| formula | symmetry | theory | remark | result |
|---|---|---|---|---|
| C2/c CaGa4O7(110) on R-3m NaLuS2(10-14) | - | r²SCAN+rVV10 | - | work per unit area to separate the interface into two free surfaces 1.44 J m-2; shortest interfacial contact distance 2.05 Å; interface dipole potential step ΔV 0.251 eV |
| orthorhombic Tl2ZrO3 | Pnma | r2SCAN | - | cell volume per atom 17.9 A^3/atom |
| F-43m CuBr(110) on R32 Ga7Te10(01-12) | - | r²SCAN+rVV10 with HSE06 band edges | - | valence band offset Ev(CuBr) − Ev(Ga7Te10) -0.250 eV; conduction band offset Ec(CuBr) − Ec(Ga7Te10) 0.450 eV |
| film of tetragonal AlInAs2(100) [zincblende (110)] on cubic Y3Al5O12(110), lattice match 2 | - | r²SCAN+rVV10 | - | shortest interfacial contact distance 1.71 Å |
| MnNi12Sb3 | P4/mmm | PBEsol | the magnetic order is undecided | site magnetic moment (max.) 3.19 μB; saturation magnetization 0.00 T; spin polarization ratio at the Fermi energy (absolute value) 0.00 %; energy of the lowest non-ferromagnetic order relative to the ferromagnetic state -1 meV per magnetic atom |
| Fm-3m Cs2ZrCl6(110) on F-43m ZnS(110) | - | r²SCAN+rVV10 with HSE06 band edges | - | valence band offset Ev(Cs2ZrCl6) − Ev(ZnS) -2.31 eV; conduction band offset Ec(Cs2ZrCl6) − Ec(ZnS) -0.788 eV |
| monolayer antimonene/RhTe2 interface | - | r²SCAN+rVV10 with HSE06 band edges | this method failed a lab check: a barrier's change between two contacts, against spectra | n-type Schottky barrier 0.897 eV; p-type Schottky barrier 0.572 eV |
| P-4m2 AlInAs2(100) [zincblende (110)] on I-42m Cu2CdGeSe4(001), fit 2 | - | r²SCAN+rVV10 with HSE06 band edges | - | valence band offset Ev(AlInAs2) − Ev(Cu2CdGeSe4) 0.188 eV; conduction band offset Ec(AlInAs2) − Ec(Cu2CdGeSe4) 0.758 eV |
| orthorhombic CaTiO3(010) grown on kesterite Cu2ZnSnS4(100) | - | r²SCAN+rVV10 with HSE06 band edges | - | valence band offset Ev(CaTiO3) − Ev(Cu2ZnSnS4) -1.52 eV; conduction band offset Ec(CaTiO3) − Ec(Cu2ZnSnS4) 1.08 eV |
| film of monoclinic Ir4Si5(10-1) on rhombohedral YOF(0001) | - | r²SCAN+rVV10 | this method failed a lab check: work of separation | work per unit area to separate the interface into two free surfaces 0.546 J m-2 |
| WSSe/HfSeS vdW heterojunction | - | r²SCAN+rVV10 with HSE06 band edges | this method failed a lab check: barrier for holes | valence band offset Ev(HfSeS) − Ev(WSSe) -0.897 eV |
| amorphous Al0.8B0.2O0.91N0.39 on GaN | - | r²SCAN with hybrid band edges | a learned potential made the glass | valence band offset Ev(GaN) − Ev(Al0.8B0.2O0.91N0.39) 0.300 eV |
| Ni(111) on CaCO3(10−14) (calcite structure) | - | r²SCAN+rVV10 | this method failed a lab check: a work of adhesion's change between two substrates | reversible work per unit area to separate the interface into two free surfaces 0.770 J m-2; work of adhesion Wad (at most 2γ_metal) 0.774 J m-2; θc 133 deg |
| orthorhombic NiGe(001)/monoclinic Sc2Si2O7(010) | - | r²SCAN+rVV10 with HSE06 band edges | this method failed a lab check: a barrier's change between two metals on one substrate | n-type Schottky barrier 2.23 eV; p-type Schottky barrier 4.16 eV |
| film of cubic CaO(100) on cubic BeSe(100) | - | r²SCAN+rVV10 | - | work per unit area to separate the interface into two free surfaces 1.41 J m-2; shortest interfacial contact distance 1.55 Å; interface dipole potential step ΔV -3.19 eV |
| film of ε-ZnO2H2(001) on tetragonal SnO2(100) | - | r²SCAN+rVV10 | - | work per unit area to separate the interface into two free surfaces 1.70 J m-2; shortest interfacial contact distance 1.91 Å; interface dipole potential step ΔV -0.724 eV |
| MoSe2 on SnSb2Te4 | - | r²SCAN+rVV10 with HSE06 band edges | this method failed a lab check: barrier for holes | valence band offset Ev(SnSb2Te4) − Ev(MoSe2) 0.602 eV |
| AlP/AlGaAs (31.25% Al) heterojunction, strained to GaAs (001) | - | HSE06 with spin–orbit coupling | - | conduction band offset Ec(Al0.3125Ga0.6875As) − Ec(AlP) 0.585 eV; valence band offset Ev(AlP) − Ev(Al0.3125Ga0.6875As) -0.753 eV; calculated band gap of AlP 1.89 eV; calculated band gap of Al0.3125Ga0.6875As 1.72 eV |
| film of orthorhombic YGe(111) on cubic Si(110) | - | r²SCAN+rVV10 | - | shortest interfacial contact distance 2.47 Å; interface dipole potential step ΔV -1.39 eV |
| I-42d AgAlSe2(101) on P4/nmm LaOF(100) | - | r²SCAN+rVV10 with HSE06 band edges | - | valence band offset Ev(AgAlSe2) − Ev(LaOF) 1.34 eV; conduction band offset Ec(AgAlSe2) − Ec(LaOF) -2.74 eV |
| SrGeO3/CaSnO3 on SrTiO3(001) | - | a dielectric-dependent hybrid with spin–orbit coupling | - | valence band offset Ev(SrGeO3) − Ev(CaSnO3) 0.770 eV; calculated band gap of SrGeO3 2.21 eV; calculated band gap of CaSnO3 5.19 eV |
| tetragonal FeF2(001) grown on orthorhombic Ba5Sb4(001) | - | r²SCAN+rVV10 with HSE06 band edges | - | valence band offset Ev(FeF2) − Ev(Ba5Sb4) -1.75 eV; conduction band offset Ec(FeF2) − Ec(Ba5Sb4) 1.25 eV |
| film of hexagonal VB2(10-11) on trigonal CaCd2As2(0001) | - | r²SCAN+rVV10 | - | shortest interfacial contact distance 2.16 Å; interface dipole potential step ΔV 1.12 eV |
| wurtzite-derived Mg2PN3(100) grown on TiO2(101) [P42/mnm], lattice match 2 | - | r²SCAN+rVV10 with HSE06 band edges | - | valence band offset Ev(Mg2PN3) − Ev(TiO2) 0.827 eV; conduction band offset Ec(Mg2PN3) − Ec(TiO2) 2.60 eV |
| film of cubic InSb(110) on tetragonal Rb2CaH4(001) | - | r²SCAN+rVV10 | - | work per unit area to separate the interface into two free surfaces 0.165 J m-2; shortest interfacial contact distance 3.61 Å; interface dipole potential step ΔV 0.594 eV |
| W(110)/CaZrO3(001) interface | - | r²SCAN+rVV10 | this method failed a lab check: a work of adhesion's change between two substrates | reversible work per unit area to separate the interface into two free surfaces 2.17 J m-2; work of adhesion Wad (at most 2γ_metal) 2.17 J m-2; θc 116 deg |
| double perovskite Ca2AlTaO6 | - | r2SCAN | - | formation energy per atom -3.37 eV/atom |
| film of monoclinic TaSe3(001) on ferroelectric orthorhombic HfO2(110) | - | r²SCAN+rVV10 | - | shortest interfacial contact distance 2.82 Å; interface dipole potential step ΔV 0.147 eV |
| film of fluorite CaF2(110) on cubic Y2O3(110) | - | r²SCAN+rVV10 | - | work per unit area to separate the interface into two free surfaces 2.01 J m-2; shortest interfacial contact distance 2.22 Å; interface dipole potential step ΔV -0.0998 eV |
| film of tetragonal CuMnAs(110) on orthorhombic NiSi(011) | - | r²SCAN+rVV10 | - | work per unit area to separate the interface into two free surfaces 2.39 J m-2; shortest interfacial contact distance 2.31 Å; CPD -0.611 eV |
| Pnma Ni2Si(100) on I-42d CuAlTe2(110) | - | r²SCAN+rVV10 | this method failed a lab check: work of separation | work per unit area to separate the interface into two free surfaces 1.77 J m-2 |
| Pmmn Ag3Sn(100) on Pbcm CaNb2O4(010) | - | r²SCAN+rVV10 | this method failed a lab check: work of separation | work per unit area to separate the interface into two free surfaces 1.05 J m-2 |